Computed values

Within HISS, V_N near the Al₂O₃/GaN(0001) interface (1.5 Å deep in GaN from interface 1, the Ga-polar (0001) face of GaN in contact with Al₂O₃, 4-fold Ga coordinated) (remark: one site in one model; the defect moves or rebonds away from this site; includes a wider rearrangement of the stack; not converged with the cell's size; the same calculation in HSE06 missed its lab check) is found to have an Et − Ev (+3/+1), GaN of 1.91 eV.

Within r2SCAN with HSE06 band edges, a Cu-on-Si substitution (Cu_Si) in alpha-quartz silica (remark: less sure for a partly filled d or f shell; an unsure finite-size correction; the host's gap may be too narrow; this method missed its lab check) is found to have a (2−/1−) CTL above the VBM of 4.93 eV and a (2−/1−) CTL below the CBM of 2.86 eV.

the Te + Os system (two neutral atoms in free space) (lowest-energy electronic state found) was studied in scalar-relativistic r2SCAN, where its energy spacing of the two most stable electronic configurations identified at an interatomic distance of 2 Å equals 0.03 eV and its energy spacing of the two most stable electronic configurations identified at an interatomic distance of 2.2 Å equals 0.22 eV.

Within HSE06, La,F-codoped polar orthorhombic HfO₂ (Pca2₁) with La on 6.25% of cation sites and F on 3.12% of anion sites (fully relaxed, single Hf₃₀La₂O₆₂F₂ SQS) is found to have a direction-averaged clamped-strain static permittivity of 21.7, an ε11^S (static, a = long axis) of 18.8, a κ along b (static, fixed strain) of 23.3 and a low-frequency dielectric constant along [001], the polar axis, at constant strain of 22.9.

Within PBEsol, the fcc Cu(111) / Lu-terminated CrB-type LuSi(010) junction (layers bottom-up, 6:2 surface cells, max. strain 3%, close-packed directions parallel) (remark: the same calculation in r2SCAN missed its lab check; an idealized interface) is found to have a work of adhesion between bottom Cu and top LuSi of 2.44 J m⁻².

Within DD-RSH-CAM, an Ag-on-Ti substitution (Ag_Ti) in rutile titanium dioxide (remark: less sure for a partly filled d or f shell) is found to have a (2−/1−) CTL above the VBM of 1.46 eV, a (2−/1−) CTL below the CBM of 2.62 eV, a (3−/2−) CTL above the VBM of 2.15 eV and a (3−/2−) CTL below the CBM of 1.92 eV.

SiClCH₃ dissociation into CH₃ and SiCl on the Si-terminated (011) surface of MnP-type RhSi (lattice axes b < a < c) was studied in harmonic transition-state theory on RPBE//rev-vdW-DF2, where its log10 of the forward rate coefficient in s⁻¹ at 200 °C equals 3.5, its log10 of the forward rate coefficient in s⁻¹ at 300 °C equals 5.2, its log10 of the forward rate coefficient in s⁻¹ at 400 °C equals 6.4 and its log10 of the reverse rate coefficient in s⁻¹ per surface site at 300 °C, for unit coverages of the reacting species equals 3.2.

La₃Sn₄ [Cmcm] (structure optimized with r2SCAN, axes chosen so that c > b > a) was studied in r2SCAN + Boltzmann transport with a constant relaxation time (remark: this method missed its lab check on Hall coefficients for a constant mean free path), where its ordinary RH at 295 K (H ∥ a, low-field limit, negative if electron-like) equals 13.4 ×10⁻¹⁰ m³/C, its low-field ordinary Hall constant at 295 K for a field applied along the b direction (positive if hole-like) equals 16.1 ×10⁻¹⁰ m³/C, its ordinary Hall coefficient R0 in the low-field limit (T = 295 K, H ∥ c, negative for electrons) equals 19.0 ×10⁻¹⁰ m³/C and its ordinary Hall coefficient R0 in the weak-field limit at 295 K, averaged over directions (negative for electron-like carriers) equals 16.2 ×10⁻¹⁰ m³/C.

Within RPBE//rev-vdW-DF2, AlClI* → AlCl* + I* on Al/Ni-terminated NiAl(110) is found to have a barrier height from the adsorbed reactant to the transition state of 0.38 eV.

Within r2SCAN-D4//ωB97X-D3(BJ), gaseous V(vinyl)Cl3 (name: trichloro(vinyl)vanadium) (remark: not checked against measurements) is found to have a vertical ionization energy of 8.34 eV, an ionization energy (adiabatic, cation rearranged) of 8.75 eV, an EA_vert of 2.62 eV, an adiabatic electron affinity (AEA) of 3.06 eV and an anion vertical electron detachment energy (VEDE) of 3.38 eV.

Within RPBE on r2SCAN+rVV10 geometries, one Fe atom on free-standing pristine monolayer 1H-MoS2 (remark: the same calculation in r2SCAN+rVV10 missed its lab check) is found to have an adsorption energy at the most stable site, relative to the isolated atom (positive = bound) of 1.57 eV and an ETS (through-sheet penetration, free atom = 0) of 0.91 eV.

SiBr4 adsorbed on bare CoSi2(111), ending in a Si-Co-Si trilayer (coverage 0.91 per nm², intact) was studied in r2SCAN+rVV10 (remark: not checked against measurements; at best metastable, as a reacted form is lower in r2SCAN+rVV10), where its adsorption energy (negative if bound) equals -0.51 eV.